First-principles data

PBE+D3 predicts that Ca₂AsCl (P3m1, #156) has a formation energy of -1.79 eV per atom.